Computed values

We ran r2SCAN meta-GGA on HgPo(10-10) (P3_121) (5.3 Å thick film) and found that its ionization potential (IP) is 4.59 eV.
When MgO2(110) (Pa-3) (5.1 Å thick film) is calculated with r2SCAN+D3(BJ)-ATM, the ionization potential (IP) is 4.98 eV.
We ran HSE06 hybrid DFT on a 2D sheet of TaMoReSe6 and found that its ionization potential (IP) is 5.50 eV.
When a sheet of Sc2SbAsSTe5 is calculated with GGA-PBEsol (remark: doubtful), the ionization potential (IP) is 4.89 eV.